{"formula": "MgO", "sg": "Fm-3m", "case": "Se on O's site, neutral", "xc": "HSE06 (partly with r2SCAN force constants) + T-matrix", "remark": "not checked against measurements", "resonance frequency for phonon scattering [THz]": 5.1}
{"formula": "c-silicon", "case": "Cr at an interstitial site (Cr_i), q = +1, spin state 2S = 5", "xc": "HSE06 (partly with r2SCAN force constants) + T-matrix", "remark": "not checked against measurements; leaves out scattering by the defect's spin or reorientation", "resonance frequency for phonon scattering [THz]": 3.2}